## Pt1 Te6 Ti2 (P-31m, #162)
r2SCAN+rVV10 results
ρλ along the worst axis: 684 ×10⁻¹⁶ Ω m²

## Cu3 Pd4 Pt2 (C2/m, #12)
r²SCAN results
ρλ along the worst axis: 13.7 ×10⁻¹⁶ Ω m²

## YPd4Al8 (I4/mmm)
r²SCAN results
ρλ along the worst axis: 18.6 ×10⁻¹⁶ Ω m²

## EuCrH5 (Pnma)
r²SCAN results
ρλ along the worst axis: 341 ×10⁻¹⁶ Ω m²
transport spin polarization: -43 %

## Mo2 Si1 V1 (P4_2/mmc, #131)
r²SCAN results
ρλ along the worst axis: 13.5 ×10⁻¹⁶ Ω m²

## B2 Ca3 Pd7 (R-3m, #166)
r²SCAN results
ρλ along the worst axis: 43.5 ×10⁻¹⁶ Ω m²

## Au1 Ir1 Sn2 (P-3m1, #164)
r²SCAN results
ρλ along the worst axis: 23.3 ×10⁻¹⁶ Ω m²

## Fe8 Si1 Ti3 (R3m, #160)
r²SCAN results
ρλ along the worst axis: 17.5 ×10⁻¹⁶ Ω m²
transport spin polarization: 0.0 %